Computed values

* LuPd3 in Pm-3m, after r2SCAN structural relaxation: r2SCAN meta-GGA ballistic conductance per area (across the (001) plane) 0.514 ×10¹⁵ S/m², ballistic conductance per area (across the (110) plane) 0.556 ×10¹⁵ S/m², ballistic conductance per area (across the (111) plane) 0.587 ×10¹⁵ S/m²
* surface reaction CHCCHCCCH_ads → CHCCCHCC_ads + H_ads on single-crystal Ru(10-11): harmonic transition-state theory on rev-vdW-DF2 (remark: this method missed its lab check on barriers) log10 of the forward rate constant in s⁻¹ (200 °C) 6.2, log10 of the forward rate constant in s⁻¹ (300 °C) 7.4, log10 of the forward rate constant in s⁻¹ (400 °C) 8.3, log10 of the backward rate constant in s⁻¹ (300 °C, per site at unit coverages) 5.6
* [1-10] asymmetric tilt boundary Σ9(11 11 -1)/(-1-11) of fcc Al: r²SCAN + Landauer transport (remark: this method missed its lab check) specific resistance 0.432 fΩ m², mean electron reflection probability (incident from the (11 11 -1) grain) 36.8 %, mean electron reflection probability (incident from the (-1-11) grain) 38.0 %, Landauer conductance per area 0.8660 ×10¹⁵ S/m²
* an isolated pair of neutral K and Au atoms, lowest electronic state found, head-on collision, by centre-of-mass energy: scalar-relativistic PBE0 (remark: not checked against measurements) distance of closest approach (at 1000 eV) 0.627 Å, distance of closest approach (at 3000 eV) 0.4415 Å
* fluorine replacing one silicon atom 4.5 Å beneath the tetragonal MoSi2(110) surface terminated by molybdenum and silicon: rev-vdW-DF2 (remark: this method missed its lab check on pure metals) substitution energy (F taken from gaseous HF minus ½ H2, Si returned to solid Si) 3.29 eV
* 3C-SiC in F-43m, La on C's site, charge +3, La relaxed off the site: r2SCAN meta-GGA on-site force constant of La (softest direction) 8.9 eV/Å², on-site force constant of La (intermediate direction) 22.0 eV/Å², on-site force constant of La (stiffest direction) 30.3 eV/Å²
* the reaction Ta(NH)Br2* → TaNBr2* + H* on ε-TaN(10-11): non-spin-polarized r²SCAN+rVV10//rev-vdW-DF2 (remark: the same calculation in rev-vdW-DF2 missed its lab check; these minima needn't be the lowest) forward barrier from the local minimum just before the transition state 1.065 eV, reverse barrier from the local minimum just after the transition state 1.008 eV
* freestanding ZrO2 membrane with (011) faces and 8 cation layers, derived from the polar oIII polymorph (Pca2_1), unpassivated film, in-plane lattice biaxially strained by -3%, c is the polar axis, surface names follow its pre-relaxation polarization: PBEsol on r²SCAN+rVV10 geometries (remark: not checked against measurements) energy of the equally strained crystal that it was cut from relative to the bulk monoclinic (P21/c) phase without strain 108.6 meV per cation